DFT results

Calculations on the gas-phase reaction SF2 → SF + F with a collision-limit estimate on PBE0-D3(BJ) (remark: not checked against measurements) yield an upper bound on log10(k∞/s⁻¹) at 200 °C of -23.6, an upper bound on log10(k∞/s⁻¹) at 300 °C of -16.6 and an upper bound on log10(k∞/s⁻¹) at 400 °C of -11.7.

With a collision-limit estimate on CCSD(T)//PBE0-D3(BJ), we obtain for the gas-phase reaction AlH2(OMe) → AlH2 + OMe (remark: not checked against measurements) an upper bound on log10(k∞/s⁻¹) at 200 °C of -35.8, an upper bound on log10(k∞/s⁻¹) at 300 °C of -26.5 and an upper bound on log10(k∞/s⁻¹) at 400 °C of -19.9.

With a collision-limit estimate on CCSD(T)//PBE0-D3(BJ), we obtain for the gas-phase reaction Si(NMe2)3(OMe) → Si(NMe2)3 + OMe (remark: not checked against measurements) an upper bound on log10(k∞/s⁻¹) at 200 °C of -36.6, an upper bound on log10(k∞/s⁻¹) at 300 °C of -26.8 and an upper bound on log10(k∞/s⁻¹) at 400 °C of -19.9.

Calculations on the gas-phase reaction ZnCl(OPh) → ZnCl + OPh with a collision-limit estimate on ωB97M-V//PBE0-D3(BJ) (remark: not checked against measurements) yield an upper bound on log10(k∞/s⁻¹) at 200 °C of -12.9, an upper bound on log10(k∞/s⁻¹) at 300 °C of -7.5 and an upper bound on log10(k∞/s⁻¹) at 400 °C of -3.6.

Calculations on the gas-phase reaction Ga(acnac)3 → Ga(acnac)2 + acnac (acnac: 4-methylamino-3-penten-2-onato) with a collision-limit estimate on r²SCAN-D4//PBE0-D3(BJ) (remark: not checked against measurements; the program warned about an electronic state) yield an upper bound on log10(k∞/s⁻¹) at 200 °C of -14.3, an upper bound on log10(k∞/s⁻¹) at 300 °C of -7.9 and an upper bound on log10(k∞/s⁻¹) at 400 °C of -3.5.

With a collision-limit estimate on r²SCAN-D4//PBE0-D3(BJ), we obtain for the gas-phase reaction GeH2(NCMe) → GeH2 + MeCN (NCMe: acetonitrile) (remark: not checked against measurements) an upper bound on log10(k∞/s⁻¹) at 200 °C of 6.9, an upper bound on log10(k∞/s⁻¹) at 300 °C of 8.5 and an upper bound on log10(k∞/s⁻¹) at 400 °C of 9.6.

Calculations on the gas-phase reaction AuMe(PEt3) → AuMe + PEt3 with a collision-limit estimate on PBE0-D3(BJ) (remark: not checked against measurements) yield an upper bound on log10(k∞/s⁻¹) at 200 °C of -4.9, an upper bound on log10(k∞/s⁻¹) at 300 °C of -0.9 and an upper bound on log10(k∞/s⁻¹) at 400 °C of 1.9.

Calculations on the gas-phase reaction SiF3(SH) → SiF3 + SH with a collision-limit estimate on CCSD(T)//PBE0-D3(BJ) (remark: not checked against measurements) yield an upper bound on log10(k∞/s⁻¹) at 200 °C of -26.8, an upper bound on log10(k∞/s⁻¹) at 300 °C of -19.1 and an upper bound on log10(k∞/s⁻¹) at 400 °C of -13.7.

Calculations on the gas-phase reaction Pd(CO)3 → Pd(CO)2 + CO with a collision-limit estimate on ωB97M(2)//PBE0-D3(BJ) (remark: not checked against measurements) yield an upper bound on log10(k∞/s⁻¹) at 200 °C of 9.2, an upper bound on log10(k∞/s⁻¹) at 300 °C of 10.6 and an upper bound on log10(k∞/s⁻¹) at 400 °C of 11.6.

With a collision-limit estimate on CCSD(T)//PBE0-D3(BJ), we obtain for the gas-phase reaction SiH2Br2 → SiHBr2 + H (remark: not checked against measurements) an upper bound on log10(k∞/s⁻¹) at 200 °C of -24.5, an upper bound on log10(k∞/s⁻¹) at 300 °C of -17.2 and an upper bound on log10(k∞/s⁻¹) at 400 °C of -12.1.

With a collision-limit estimate on PBE0-D3(BJ), we obtain for the gas-phase reaction PdF2 → PdF + F (remark: not checked against measurements; spin-orbit coupling is treated only roughly; a ground state's spin is unsure) an upper bound on log10(k∞/s⁻¹) at 200 °C of -15.6, an upper bound on log10(k∞/s⁻¹) at 300 °C of -10.0 and an upper bound on log10(k∞/s⁻¹) at 400 °C of -6.0.

With a collision-limit estimate on PBE0-D3(BJ), we obtain for the gas-phase reaction AlH2Et → AlHEt + H (remark: not checked against measurements) an upper bound on log10(k∞/s⁻¹) at 200 °C of -20.1, an upper bound on log10(k∞/s⁻¹) at 300 °C of -13.7 and an upper bound on log10(k∞/s⁻¹) at 400 °C of -9.2.

Calculations on the gas-phase reaction InMe2(Me-amd) → InMe2 + Me-amd (Me-amd: N,N'-dimethylacetamidinato) with a collision-limit estimate on ωB97M(2)//PBE0-D3(BJ) (remark: not checked against measurements) yield an upper bound on log10(k∞/s⁻¹) at 200 °C of -20.3, an upper bound on log10(k∞/s⁻¹) at 300 °C of -13.2 and an upper bound on log10(k∞/s⁻¹) at 400 °C of -8.3.

With a collision-limit estimate on r²SCAN-D4//PBE0-D3(BJ), we obtain for the gas-phase reaction [CdF2]2 → 2 CdF2 (remark: not checked against measurements) an upper bound on log10(k∞/s⁻¹) at 200 °C of 1.3, an upper bound on log10(k∞/s⁻¹) at 300 °C of 3.9 and an upper bound on log10(k∞/s⁻¹) at 400 °C of 5.8.

With a collision-limit estimate on ωB97M(2)//PBE0-D3(BJ), we obtain for the gas-phase reaction PH2(tBu) → PH(tBu) + H (remark: not checked against measurements) an upper bound on log10(k∞/s⁻¹) at 200 °C of -21.1, an upper bound on log10(k∞/s⁻¹) at 300 °C of -14.4 and an upper bound on log10(k∞/s⁻¹) at 400 °C of -9.8.

With a collision-limit estimate on CCSD(T)//PBE0-D3(BJ), we obtain for the gas-phase reaction GaMe2(nPr) → GaMe2 + nPr (remark: not checked against measurements) an upper bound on log10(k∞/s⁻¹) at 200 °C of -14.4, an upper bound on log10(k∞/s⁻¹) at 300 °C of -8.5 and an upper bound on log10(k∞/s⁻¹) at 400 °C of -4.4.

With a collision-limit estimate on PBE0-D3(BJ), we obtain for the gas-phase reaction AsH3 → AsH2 + H (remark: not checked against measurements) an upper bound on log10(k∞/s⁻¹) at 200 °C of -16.4, an upper bound on log10(k∞/s⁻¹) at 300 °C of -10.6 and an upper bound on log10(k∞/s⁻¹) at 400 °C of -6.5.

Calculations on the gas-phase reaction SiCl3(acac) → SiCl3 + acac (acac: acetylacetonato) with a collision-limit estimate on ωB97M(2)//PBE0-D3(BJ) (remark: not checked against measurements) yield an upper bound on log10(k∞/s⁻¹) at 200 °C of -24.4, an upper bound on log10(k∞/s⁻¹) at 300 °C of -16.5 and an upper bound on log10(k∞/s⁻¹) at 400 °C of -11.0.

Calculations on the gas-phase reaction WF5(OEt) → WF5 + OEt with a collision-limit estimate on CCSD(T)//PBE0-D3(BJ) (remark: not checked against measurements) yield an upper bound on log10(k∞/s⁻¹) at 200 °C of -23.3, an upper bound on log10(k∞/s⁻¹) at 300 °C of -15.6 and an upper bound on log10(k∞/s⁻¹) at 400 °C of -10.3.

With a collision-limit estimate on ωB97M(2)//PBE0-D3(BJ), we obtain for the gas-phase reaction [InMe2F]2 → 2 InMe2F (remark: not checked against measurements) an upper bound on log10(k∞/s⁻¹) at 200 °C of -2.6, an upper bound on log10(k∞/s⁻¹) at 300 °C of 1.1 and an upper bound on log10(k∞/s⁻¹) at 400 °C of 3.7.

With a collision-limit estimate on CCSD(T)//PBE0-D3(BJ), we obtain for the gas-phase reaction InF3(NH2Me) → InF3 + MeNH2 (remark: not checked against measurements) an upper bound on log10(k∞/s⁻¹) at 200 °C of 0.3, an upper bound on log10(k∞/s⁻¹) at 300 °C of 3.3 and an upper bound on log10(k∞/s⁻¹) at 400 °C of 5.4.

With a collision-limit estimate on ωB97M-V//PBE0-D3(BJ), we obtain for the gas-phase reaction V(SiMe3)4 → V(SiMe3)3 + SiMe3 (remark: not checked against measurements) an upper bound on log10(k∞/s⁻¹) at 200 °C of 0.5, an upper bound on log10(k∞/s⁻¹) at 300 °C of 3.8 and an upper bound on log10(k∞/s⁻¹) at 400 °C of 6.0.

With a collision-limit estimate on ωB97M-V//PBE0-D3(BJ), we obtain for the gas-phase reaction SiEtCl3 → SiCl3 + Et (remark: not checked against measurements) an upper bound on log10(k∞/s⁻¹) at 200 °C of -22.6, an upper bound on log10(k∞/s⁻¹) at 300 °C of -15.2 and an upper bound on log10(k∞/s⁻¹) at 400 °C of -10.0.

Calculations on the gas-phase reaction Cu(hfac)(CO) → Cu(hfac) + CO (hfac: hexafluoroacetylacetonato) with a collision-limit estimate on ωB97M(2)//PBE0-D3(BJ) (remark: not checked against measurements) yield an upper bound on log10(k∞/s⁻¹) at 200 °C of -1.5, an upper bound on log10(k∞/s⁻¹) at 300 °C of 1.9 and an upper bound on log10(k∞/s⁻¹) at 400 °C of 4.2.